Simulation summary

[r²SCAN+rVV10] isolated slab of 6 cation layers cleaved from bulk rutile TiO2 (P42/mnm) along the (101) plane, 2×1 cell, with 2 × (O replaced by NH) on each face per 50 Å² cell (remark: not checked against measurements): surface energy σ (mean of both faces, relative to the crystal and free NH3 and H2O at 0 K) = 1.78 J m⁻², E_sub per O replaced by NH (referenced to the clean slab, NH3 consumed, H2O formed, negative if favored) = 0.490 eV
[one-shot HSE06 on r²SCAN+rVV10 orbitals and geometries] unsupported 3-cation-layer (111) slab cleaved from ferroelectric o-Hf0.5Zr0.5O2 (Pca21), polar axis c, Hf and Zr in alternate planes, 1×2 cell, with 1 × (O²⁻ added on the positive face and O²⁻ taken off on the negative face) per 91 Å² cell (remark: not checked against measurements): surface energy σ (mean of both faces) = 1.21 J m⁻², E_rel (reference: bulk monoclinic P21/c) = 639.2 meV per cation, energy of the uncleaved crystal above the bulk monoclinic phase (space group P21/c) = 66.1 meV per cation, reaction energy ΔE_r for placing charges on the bare slab's two surfaces (per pair, exothermic if negative) = -0.265 eV, ionisation energy minus that of the adsorbate-free film (taken from the bulk valence band edge, mean of both sides) = -0.13 eV
[optB88-vdW//rev-vdW-DF2] orthorhombic Rh2Si (space group Pnma), (101) face, outer planes as cut: Rh/Si/Si/Rh at depths of 0.0/0.2/1.3/1.5 Å, axes: 5.5 × 3.9 × 7.4 Å (remark: not checked against measurements): surface energy σ (at mid-range chemical potentials) = 2.32 J m⁻²
[r²SCAN+rVV10] t-HfO2 (112) slab in vacuum (P42/nmc, 8 cation layers), indexed on a 3.6 × 3.6 × 5.2 Å cell, with 1 HCl taken up on each face per 36 Å² cell (remark: not checked against measurements; it may have no barrier to the lower form; only metastable): surface energy σ (mean of both faces, relative to the crystal and free HCl at 0 K) = 0.80 J m⁻², energy with respect to the bulk monoclinic (P21/c) phase and isolated HCl at 0 K = 355.1 meV per cation, [E(slab + n HCl) − E(bare slab) − n E(HCl)]/n = -2.919 eV, excess energy over the most stable geometry identified for the same slab = 83 meV per cation
[one-shot HSE06 on r²SCAN+rVV10 orbitals and geometries] a free-standing (010) film of 6 cation layers cut from monoclinic (P21/c) ZrO2, with 1 HF taken up on each face per 27 Å² cell (remark: not checked against measurements): surface energy σ (mean of both faces, relative to the crystal and free HF at 0 K) = 0.29 J m⁻², energy with respect to the bulk monoclinic (P21/c) phase and isolated HF at 0 K = 79.6 meV per cation, [E(slab + n HF) − E(bare slab) − n E(HF)]/n = -1.689 eV
[rev-vdW-DF2] orthorhombic iridium monosilicide (space group Pnma), (102) face, outer planes as cut: Si/Ir/Ir/Si at depths of 0.0/0.6/1.1/1.7 Å, axes: 5.6 × 3.3 × 6.3 Å (remark: not checked against measurements): surface energy σ = 2.87 J m⁻²
[LDA on r²SCAN+rVV10 geometries] unsupported w-GaN(10-10) film (P6_3mc, 6 cation layers), 2×1 cell, with 5 H2O taken up on each face per 33 Å² cell (remark: the same calculation in r2SCAN+rVV10 missed its lab check): surface energy σ (mean of both faces, relative to the crystal and free H2O at 0 K) = -2.14 J m⁻², [E(slab + n H2O) − E(bare slab) − n E(H2O)]/n = -1.672 eV
[PBEsol] cubic nickel monoaluminide (space group Pm-3m), (6 5 -1) free surface, unreconstructed, vicinal to (110) (remark: not checked against measurements): surface energy σ = 1.96 J m⁻²
[r²SCAN+rVV10//rev-vdW-DF2] RhSi (space group Pnma), (201) surface, outer planes as cut: Si/Si/Rh/RhSi at depths of 0.0/0.4/0.7/1.0 Å, axes: 5.6 × 3.1 × 6.4 Å (remark: not checked against measurements): surface energy σ (at mid-range chemical potentials) = 2.78 J m⁻²
[PBEsol on r²SCAN+rVV10 geometries] a free-standing (01-12) film of 6 cation layers cut from α (corundum, R-3c) Ga2O3, indexed on a 5.0 × 5.0 × 13.4 Å cell, bare (remark: not checked against measurements): surface energy σ (mean of both faces) = 1.40 J m⁻², energy relative to the bulk β (C2/m) phase = 410.8 meV per cation, energy of the crystal that it was cut from relative to the bulk β (C2/m) phase = 24.7 meV per cation, vacuum-level difference ΔE_vac between the two sides (absolute value) = 0.00 eV
[RPBE//rev-vdW-DF2] cubic AlMo3 (space group Pm-3n), (210) face, outer planes as cut: Mo/Al/Mo/AlMo4 at depths of 0.0/0.6/1.1/1.7 Å (remark: not checked against measurements): surface energy σ (at mid-range chemical potentials) = 2.62 J m⁻²
[RPBE//rev-vdW-DF2] Al3Ta (space group I4/mmm), (101) surface, outer planes as cut: Al/Al/Ta/Al at depths of 0.0/0.9/1.8/2.6 Å, axes: 3.8 × 3.8 × 8.6 Å (remark: not checked against measurements): surface energy σ (at mid-range chemical potentials) = 1.73 J m⁻²
[one-shot HSE06 on r²SCAN+rVV10 orbitals and geometries] freestanding (001)-oriented film of θ-phase Al2O3 (C2/m, 6 cation layers thick), indexed on a 11.8 × 2.9 × 5.6 Å cell, 2×1 cell, with 2 × (O replaced by 2 F) on each face per 34 Å² cell (remark: not checked against measurements): surface energy σ (mean of both faces, relative to the crystal and free HF and H2O at 0 K) = -0.71 J m⁻², energy relative to the bulk α (corundum, R-3c) phase and free HF and H2O at 0 K = -80.6 meV per cation, energy of the crystal that it was cut from relative to the bulk α (corundum, R-3c) phase = 45.1 meV per cation, oxygen-to-fluorine substitution energy of the bare film per O replaced by 2 F (reactant HF, byproduct H2O, negative if favorable) = -3.263 eV, ionisation energy minus that of the adsorbate-free film (taken from the bulk valence band edge, mean of both sides) = 1.99 eV
[LDA on rescaled PBEsol geometries] cubic rhodium (space group Fm-3m), (7 -1 1) free surface, unreconstructed, vicinal to (100) (remark: not checked against measurements): surface energy σ = 3.14 J m⁻²
[r²SCAN+rVV10] a free-standing (10-10) film of 6 cation layers cut from wurtzite (P63mc) ZnO, 2×1 cell, with 2 NH3 taken up on each face per 34 Å² cell (remark: not checked against measurements): surface energy σ (mean of both faces, relative to the crystal and free NH3 at 0 K) = 0.17 J m⁻², 0 K formation energy E_form relative to wurtzite bulk (P63mc) and NH3(g) = 29.5 meV per cation, [E(slab + n NH3) − E(bare slab) − n E(NH3)]/n = -1.178 eV
[RPBE on rescaled PBEsol geometries] RuAl (space group Pm-3m), (210) surface, unreconstructed, vicinal to (110), second lowest-energy edge termination in PBEsol at midway chemical potentials, whose least coordinated atom is Ru with 8 neighbours, with 0.5 fewer Al atoms per period than the crystal and its terraces would have (remark: not checked against measurements): surface energy σ (chemical potentials midway between the pure elements' limits) = 2.86 J m⁻²
[LDA on rescaled PBEsol geometries] cubic molybdenum (space group Im-3m), (750) face, unreconstructed, vicinal to (110) (remark: not checked against measurements): surface energy σ = 3.45 J m⁻²; vs experiment: Mo (bcc, Im-3m): mean surface energy = 2.2 J/m²
[rev-vdW-DF2] orthorhombic platinum silicide (space group Pnma), (011) face, outer planes as cut: Si2/Si2/Pt2/Pt2 at depths of 0.0/1.0/1.9/2.2 Å, axes: 5.7 × 3.6 × 6.0 Å (remark: not checked against measurements; the surface reconstructs far from this termination): surface energy σ (at mid-range chemical potentials) = 1.77 J m⁻², surface energy σ (Si-poor limit) = 1.99 J m⁻², surface energy σ (Si-rich limit) = 1.56 J m⁻²
[r²SCAN+rVV10//rev-vdW-DF2] PdAl (space group P213), (201) surface, outer planes as cut: Al/Al/Al/Pd at depths of 0.0/0.4/0.7/0.9 Å (remark: not checked against measurements): surface energy σ (at mid-range chemical potentials) = 2.01 J m⁻²
[r²SCAN+rVV10] isolated slab of 3 cation layers cleaved from bulk Fm-3m fluorite CeO2 parallel to (110), bare (remark: not checked against measurements): surface energy σ (mean of both faces) = 1.50 J m⁻², energy relative to the bulk cubic (fluorite, Fm-3m) phase = 1296.2 meV per cation, vacuum-level difference ΔE_vac between the two sides (absolute value) = 0.00 eV
[LDA on r²SCAN+rVV10 geometries] isolated slab of 10 cation layers cleaved from bulk rutile SnO2 (P42/mnm) along the (100) plane, bare (remark: not checked against measurements): surface energy σ (mean of both faces) = 1.54 J m⁻², total energy minus that of the bulk rutile (P42/mnm) phase = 291.4 meV per cation, vacuum-level difference ΔE_vac between the two sides (absolute value) = 0.01 eV
[RPBE on rescaled PBEsol geometries] TiN (space group Fm-3m), (223) surface, unreconstructed, vicinal to N-ended (111), second lowest-energy edge termination in PBEsol at midway chemical potentials, whose least coordinated atom is Ti with 3 neighbours, with 1.3 fewer N atoms per period than the crystal and its terraces would have (remark: not checked against measurements; a single point with large forces left, so relaxing it would change the energy): surface energy σ (chemical potentials midway between the pure elements' limits) = 2.59 J m⁻²
[RPBE//rev-vdW-DF2] monoclinic AlCu (space group C2/m), (111) face, outer planes as cut: Cu2/Al/Al/Cu at depths of 0.0/0.3/0.4/1.1 Å, axes: 12.1 × 4.1 × 6.9 Å (remark: not checked against measurements): surface energy σ (at mid-range chemical potentials) = 1.46 J m⁻²
[RPBE on rescaled PBEsol geometries] Ru (space group P63/mmc), (01-14) surface, unreconstructed, vicinal to (0001) (remark: not checked against measurements): surface energy σ = 2.77 J m⁻²